DFT results

diamond cubic silicon, H_i–Se_Si complex, charge +1, C3v symmetry, local vibrational mode: the 2nd highest of 2, a bend or wag of H across its bond to Si, 2-fold degenerate by DFT (r2SCAN) → harmonic frequency 795 cm^-1, harmonic frequency calculated in the 64-atom host supercell with one k-point 804 cm^-1, ω_harm (defect H → D) 569 cm^-1
SiMe3(NHSiMe3) adsorbed on fluorinated monoclinic ZrO2(-111), with 18.0 F per nm², molecular adsorbate, areal density 0.75 nm⁻² by HSE06-D3//r2SCAN+rVV10 (remark: not checked against measurements; the surface is metastable, as it has a lower form; a bond of the surface opens) → binding energy to the surface (negative if bound) -0.97 eV
an O vacancy with added Cl near the interface of amorphous Al2O3 on bixbyite In2O3(001), 1.9 Å into the amorphous Al2O3 from interface 1 by DFT (r2SCAN) (remark: one site in one model; includes a wider rearrangement of the stack; a lower structure may be missing; not checked against measurements) → binding energy with respect to free atomic chlorine (positive if bound) for E_F at the valence band edge of bixbyite-type In2O3 0.20 eV, binding energy with respect to free atomic chlorine for a mid-gap Fermi level in bixbyite-type In2O3 (positive means favourable) 1.03 eV, binding energy with respect to free atomic chlorine for a Fermi level at the conduction-band edge of bixbyite-type In2O3 (positive means favourable) 1.86 eV
gas-phase reaction Rh(cod)Cp → Rh(cyclo[CH2CH2CHCHCH2CHCHCH]) + CpH, cod: 1,5-cyclooctadiene by ωB97M-V//PBE0-D3(BJ) (remark: not checked against measurements; a ground state's spin is unsure) → enthalpy change for the reaction at 298 K 370.8 kJ/mol
amorphous multicomponent oxide with In, Ga and Zn cations in a mole ratio of 10:1:1, In atom (bonded to 6 O at 2.15 to 2.26 Å), defect-free quenched configuration #3 by LAK on r2SCAN geometries (remark: such values missed their lab check, which had only other elements; a learned potential made the glass) → ¹¹⁵In NMR quadrupolar coupling parameter C_Q -131 MHz
amorphous ternary oxide containing indium and gallium in a mole ratio of 1 to 5, O atom (bonded to 2 In and 2 Ga; 3.11 Å from the defect) at an O vacancy holding two H (charge 0; as two H on metals; the missing O was bonded to 1 In and 3 Ga; nearest metals Ga at 2.1 Å, Ga at 2.1 Å, In at 2.3 Å, Ga at 2.8 Å and In at 3.5 Å) by DFT (r2SCAN) (remark: not checked against measurements; a learned potential made the glass; with the core hole its sign may differ) → initial-state O 1s core-level binding energy shift relative to the O average in the defect-free film 0.17 eV, O 1s BE shift (initial state only, same atom, defective minus pristine) 0.00 eV
Al + Ar system (two neutral atoms in free space), most stable electronic state found, E = 0 for the dissociated atoms by scalar-relativistic r2SCAN (remark: not checked against measurements) → pair interaction energy at an interatomic distance of 1.5 Å 10.96 eV, pair interaction energy at an interatomic distance of 1.6 Å 7.523 eV, pair interaction energy at an interatomic distance of 1.8 Å 3.687 eV, pair interaction energy at an interatomic distance of 2 Å 1.905 eV, pair interaction energy at an interatomic distance of 2.2 Å 1.023 eV, pair interaction energy at an interatomic distance of 2.4 Å 0.559 eV
Al(N(CH3)2)(C2H5)2 adsorbate on Al3Sc(111) with mixed Al/Sc termination by detailed balance with unit sticking on rev-vdW-DF2 (remark: this method missed its lab check on binding energies) → log10 of the rate constant for desorption in s⁻¹ at 200 °C 0.4, log10 of the rate constant for desorption in s⁻¹ at 300 °C 3.7, log10 of the rate constant for desorption in s⁻¹ at 400 °C 6.1
*CH2CC + *O → *CHCC + *OH on Mo(111) by harmonic transition-state theory on optB88-vdW//rev-vdW-DF2 (remark: the same calculation in rev-vdW-DF2 missed its lab check on barriers) → common logarithm of the rate constant of the forward reaction in s⁻¹ per site, at 200 °C and unit coverages 0.4, common logarithm of the rate constant of the forward reaction in s⁻¹ per site, at 300 °C and unit coverages 2.6, common logarithm of the rate constant of the forward reaction in s⁻¹ per site, at 400 °C and unit coverages 4.1, log10 of the reverse rate coefficient in s⁻¹ per surface site at 300 °C, for unit coverages of the reacting species 7.3
(0001) face of graphite, one impact of a neutral 14 eV Ar atom, angle to normal: 60°, impact parameters: 1.38 Å and 1.31 Å (two top-layer C atoms), slab temperature: 0 K by r2SCAN molecular dynamics (remark: one trajectory, not a mean) → final E_k(remaining atoms) at t = 201 fs 2.08 eV, potential-energy increase ΔE_p in the final frame, at 201 fs 1.69 eV, total energy absorbed by the damping that represents the bulk at the final time of 201 fs 0.95 eV
reaction (EtCp)* → cyclo[C(CHCH3)CHCHCHCH]* + H* on Ni/Si-terminated NiSi(111) by rev-vdW-DF2 (remark: this method missed its lab check; the barrier may be too low, as DFT didn't follow the whole path) → forward activation barrier from the adsorbed reactant 1.30 eV
h-BN-like Al0.75Sc0.25N with 4.17% La substitution on the cation sublattice, layers constrained to be planar, 0 GPa, Al34Sc12La2N48 quasirandom supercell, single configuration by DFT (LDA) (remark: not checked against measurements) → cell parameter a 3.423 angstrom, c-axis lattice constant 4.267 angstrom